Calculations on Co4Fe3S8 in P222 with r²SCAN yield a magnetic moment per atom of 0.1 Bohr magnetons per atom.
Calculations on Sm7Ag33In8 in F-43m with r²SCAN (remark: 4f moments left out) yield a magnetic moment per atom of 0.0 Bohr magnetons per atom.